Computed values

P at the Σ5 (210)[001] symmetric tilt grain boundary in bcc W, 1.11 solute atoms per nm²
functional: DFT (PBEsol)
remark: the same calculation in r2SCAN missed its lab check
segregation energy at the most favorable segregation site, referenced to the lowest-energy bulk W site (negative means segregation is favorable): -3.14 eV